DFT results

formula	space group	case	method	remark	result
NiSi	Pnma	nickel self-interstitial (Ni_i)	PBEsol + defect scattering theory	not checked against measurements	residual resistivity in the dilute limit (averaged over directions) 3.69 μΩ cm per at.%
methylated a-SiO2 slab modeling SiOCH, bearing 2.8 Si-CH3 groups and 1.4 OH groups per nm²	-	reaction O-H* + HfCpCl3 → O-HfCl3* + CpH (HfCpCl3 = trichloro(cyclopentadienyl)hafnium), cell footprint 1.45 nm², gas pressure set to 10 Pa	transition-state theory on HSE06-D3(BJ)//r²SCAN+rVV10	r2SCAN+rVV10 missed its lab check on sticking probabilities; one patch of a glass that a learned potential made; the slab may have a lower form; with estimated vibrations	log10 of the rate constant of the reaction from the adsorbed state in s⁻¹ (250 °C) 1.7
CH3NH adsorbed on Si-terminated HfSi(210) (axes b < c < a)	-	-	RPBE//rev-vdW-DF2	the same calculation in rev-vdW-DF2 missed its lab check	formation energy (against CH4(g), NH3(g) and H2(g)) 0.93 eV
cubic AlP	-	substitutional chromium on the aluminum site (CrAl), chemical potentials referenced to the elemental phases	rev-vdW-DF2 with HSE06 band edges	not checked against measurements	formation energy with Fermi level in mid gap 2.26 eV; most stable charge with Fermi level in mid gap 0.00 e
Al substituting for Cu at the (211) twin boundary in θ-CuAl2	-	solute coverage of 2.71 nm⁻²	LAK + Landauer transport	the same calculation in r2SCAN missed its lab check on pure metals' clean boundaries; may include another fault beside the boundary; may not be converged	specific resistance added to the clean boundary's 0.057 fΩ m²; specific resistance 1.00 fΩ m²; mean electron reflection probability 48.3 %; Landauer conductance per area 0.4813 ×10¹⁵ S/m²
pristine W(110)	-	tetrakis(dimethylamido)hafnium adsorbed on a full inhibitor layer of trimethoxy(propyl)silane (bound by Si(nPr)(OMe)3 → SiC5H13O2* + CH2O* + ½ H2; 2.0 per nm²), in-plane cell area 1.48 nm²	rev-vdW-DF2//r²SCAN+rVV10	not checked against measurements; the inhibitors move aside, over an unknown barrier	molecular adsorption energy (negative if bound) -0.74 eV
near-interface O vacancy in Al2O3/Al0.25Ga0.75N(0001)	-	1.1 Å into the amorphous Al2O3 from interface 2, the N face, (000-1), of Al0.25Ga0.75N against Al2O3, total charge +1, reaction: H in the O vacancy → the vacancy + H on a nearby anion	HSE06 + transition-state theory with a kT/h prefactor	one path at one site in one model; the products have a lower arrangement; not checked against measurements	log10 of the zero-point-corrected reverse rate per second (at 125 °C) 4.0; log10 of the zero-point-corrected reverse rate per second (at 400 °C) 7.9
reaction Ir(acac)(CO)2* → Ir(CH3C(O)CC(CH3)O)(CO)2* + H* on Ir(111) precovered with 2.5 acac per nm²	-	1.61 nm² cell, acac: acetylacetonate	harmonic transition-state theory on RPBE//rev-vdW-DF2	may be too fast, as any rise to the separated fragments isn't counted	log10 of the reaction probability per collision from the gas (300 °C, if the layer doesn't block it) -39.9
SiO2 on Si0.75Ge0.25(110) strained to Si	-	Si atom (bonded to 1 H at 1.60 Å and 3 Si at 2.32 to 2.34 Å; bonded to the added H; 6.3 Å into the Si0.75Ge0.25 from the interface) at interstitial H (charge +1; 7.8 Å into the Si0.75Ge0.25 from the interface) in a stack	HSE06 ΔSCF	atoms' shifts narrowly missed their lab check; one small model of the interface; the frozen core made Si's shifts 12% too large in test molecules	core-level Si 2p binding-energy shift (relative to the same atom without the defect) 1.10 eV
amorphous Al2O3 with 7.2 OH per nm²	-	reaction Ru(tmm)(CO)3 → Ru(tmm)(CO)2* + CO (Ru(tmm)(CO)3 = tricarbonyl(trimethylenemethane)ruthenium) at a full inhibitor layer of acetic acid (bound by AcOH + OH* → C2H3O2* + H2O; 5.4 per nm²), 1.11 nm² cell, gas at 10 Pa	transition-state theory on HSE06-D3(BJ)//r²SCAN+rVV10	not checked against measurements; a higher saddle may lie on the way; a surface atom is drawn up, over an unknown barrier; an unconfirmed saddle; one patch of a glass that a learned potential made; the reference layer relaxed to a lower form; the slab has a lower form; with estimated vibrations	log10 of the rate constant of the reaction from the adsorbed state in s⁻¹ (250 °C) -17.6
cerium-doped Pca2_1 ZrO2 (6.25% of cation sites) with the dopants filling neighbouring cation planes perpendicular to the polar c axis successively	-	relaxed lattice, Zr30Ce2O64 simulation cell	r²SCAN+rVV10	-	volume per cation site 34.38 Å³; mean polar displacement of the anions from their fluorite sites 0.278 Å
HfO2 with the monoclinic P21/c structure and 25% cationic substitution by Zr	-	cell and ions relaxed to zero stress, single Hf24Zr8O64 SQS cell	r²SCAN+rVV10	-	effective coordination number of Zr 6.7; mean bond length of Zr 2.139 Å; effective coordination number of Hf 6.7; mean bond length of Hf 2.127 Å; effective coordination number of O 3.4; mean bond length of O 2.131 Å
gas-phase dissociative electron attachment e⁻ + GaH2Et → GaHEt⁻ + H	-	-	CCSD(T)//ωB97X-D3(BJ)	not checked against measurements	thermochemical threshold energy at 0 K 2.31 eV
amorphous ternary oxide containing indium and gallium in a mole ratio of 1 to 2	-	O atom (bonded to 3 Ga at 1.84 to 1.96 Å) (the lower in coupling of 2 such), pristine, quenched model 2	HSE06 on r²SCAN geometries	such values missed their lab check; a learned potential made the glass	quadrupole coupling C_Q of ¹⁷O 5.34 MHz
glassy phosphosilicate network of composition Si32P4O74 with 0.125 P atoms per Si	-	reaction P-O + HF → P-F + H-O of one molecule with one P-O bond, at one 1.58 Å bond between the attacked P (bonded to 4 O) and the leaving O (bonded to 1 P and 1 Si, bond angle 137°), selected for its low transition state	transition-state theory on r²SCAN+rVV10	not checked against measurements; the glass is a bond-switching model; other bonds change too; the highest of 2 saddles; the H passes by way of another atom; a higher saddle may lie on the way; no tunnelling or back reaction	log10 of the prefactor in s⁻¹ (including the zero-point term, 25 °C) 11.9; log10 of the rate constant in s⁻¹ (once the molecule is beside the bond, 400 °C) 1.7; log10 of the rate per bond in s⁻¹ (in equilibrium with the gas at 1 bar, 400 °C) 0.4; log10 of the prefactor in s⁻¹ (including the zero-point term, 400 °C) 11.9; log10 of the rate constant in s⁻¹ (once the molecule is beside the bond, 900 °C) 6.0; log10 of the rate per bond in s⁻¹ (in equilibrium with the gas at 1 bar, 900 °C) 2.5
m-ZrO2	-	oxygen vacancy defect (VO), charge -1, spin 1/2, on the O site with 4 Zr at a mean 2.21 Å, about C1 symmetry, nucleus: Zr with 6 O at 2.07 to 2.26 Å, 3.43 Å from the atom with the most spin	r²SCAN on HSE06 geometries	-	net spin on the atom (in its Voronoi cell) 0.079 electrons
gaseous Ti(NH2)3(NMe2)	-	name: triamido(dimethylamido)titanium	binary-encounter-Bethe (BEB) theory on Hartree-Fock orbitals with an ωB97M-V threshold	not checked against measurements; Hartree-Fock's electronic state may differ from DFT's	peak total electron-impact ionization cross section 19.2 Å²; electron energy at the peak of the ionization cross section 78 eV
the gas-phase reaction Si(CH3)2(N(CH3)2)2 + SiH3OH → Si(CH3)2(OSiH3)(N(CH3)2) + HN(CH3)2	-	second reactant: a molecular model of a lone silanol, in its smallest model; surface modeled: silica	ωB97M-V//ωB97X-D3(BJ)	-	Eckart tunneling factor at the highest transition state (100 °C) 1; Eckart tunneling factor at the highest transition state (200 °C) 1; Eckart tunneling factor at the highest transition state (300 °C) 1; Eckart tunneling factor at the highest transition state (400 °C) 1
Si28B6P4O75 glass (a borophosphosilicate with Si, B and P in the atomic proportions 14:3:2)	-	reaction P-O + H2O → P-OH + H-O of one molecule with one P-O bond, one typical 1.57 Å bond, attacked P coordination: 4 O, leaving O coordination: 1 P + 1 Si, angle at leaving O: 127°, molecule adjacent, before reaction	r²SCAN+rVV10	the glass is a bond-switching model; other bonds change too	Bader charge of the attacked P 3.79 e; Bader charge of the leaving O -1.60 e; Bader charge of the molecule's O -1.41 e; Bader charge of the transferred H 0.69 e
Al3YN4	Cm	substitutional sulfur on the nitrogen site (SN), alloy with ordered site occupancy, 2a crystallographic site with 4 adjacent aluminum atoms, 2.02 Å away on average	r²SCAN with HSE06 band edges + a hydrogenic model with r²SCAN's band mass	the host's gap may be too narrow; this method missed its lab check	transition level above valence band (+1/0) 3.67 eV; transition level below conduction band (+1/0) 0.04 eV
reaction CF3CF2CH3(g) + e⁻ → CH3CF2CF2⁻(g, weakly bound fragment complex) + F(g)	-	parent molecule: 1,1,1,2,2-pentafluoropropane	B2GP-PLYP-D3(BJ)//ωB97X-D3(BJ)	not checked against measurements	thermochemical threshold energy at 0 K 3.73 eV
gaseous CoO	-	name: cobalt monoxide	ωB97M-V//ωB97X-D3(BJ)	-	change in the cation's energy on relaxing from the neutral's geometry 0.00 eV
amorphous SiO2 with an amorphous Al2O3 overlayer	-	Al atom (bonded to 4 O at 1.75 to 1.80 Å; 2.4 Å from the defect's centre; 4.2 Å into the amorphous Al2O3 from the interface) at an O vacancy (charge +2; 4.4 Å into the amorphous Al2O3 from the interface) in a stack	HSE06	one small model of the interface; includes a wider rearrangement of the stack	intrinsic-atomic-orbital (IAO) charge of Al (ground state) 1.33 e
ZrHfO4	Pc	hydrogen interstitial defect (H_i), polar orthorhombic phase, Hf and Zr in alternate (001) planes, charge 0, spin 1/2, about C1 symmetry, nucleus: Zr with 7 O at 2.05 to 2.25 Å, 3.53 Å from the atom with the most spin	DD-PBE0 on HSE06 geometries	not checked against measurements; this charge is never the stable one	quadrupole coupling eQVzz/h of ⁹¹Zr -21.5 MHz